Simulation summary

## barium indium iridium oxide (Ba$_{4}$InIrO$_{8}$) (Cmmm, #65)
r²SCAN results
NN Ir–O separation: 1.95 Å
NN In–O separation: 2.11 Å
NN Ba–O separation: 2.58 Å